Computed values

| Crystal | Space group | Method | Result |
|---|---|---|---|
| GeSi4As4 | I-4 | r2SCANh | calculated least direct gap 1.96 eV; density 4.09 g/cm³ |
| Cr1 F6 Rh1 | #149 | r2SCAN+U | formation energy -2.40 eV/atom |
| In2 Li1 Pt1 | #225 | DFT-r2SCAN | bulk modulus 101 GPa |
| B8 Sc1 Ti2 V1 | #69 | DFT-r2SCAN | calculated band gap 0.00 eV |
| Ba3 Ni1 O4 | #139 | r2SCAN+rVV10 | magnetic moment 0.00 μB/atom |
| La1 O3 Tl1 | #185 | G0W0 with spin-orbit coupling | calculated band gap 2.58 eV |
| Ge3 Mg1 Te4 | #8 | r2SCAN+rVV10 | shear modulus 28 GPa; Young's modulus 68 GPa |
| O4 Ta1 V1 | #25 | r2SCAN+U | formation energy -2.94 eV/atom |